Calculations on the electron-attachment-induced fragmentation of vapor-phase C2F3 into CF2C⁻ and neutral F (parent molecule: trifluorovinyl radical) with B2GP-PLYP-D3(BJ)//ωB97X-D3(BJ) (remark: not checked against measurements) yield an E_th (thermochemical, 0 K) of 2.16 eV. With r2SCAN-D4//ωB97X-D3(BJ), we obtain for the gas-phase dissociative electron attachment e⁻ + Si(CH2tBu)Cl3 → SiCl3 + CH2tBu⁻ (remark: not checked against measurements) an E_th (thermochemical, 0 K) of 3.53 eV.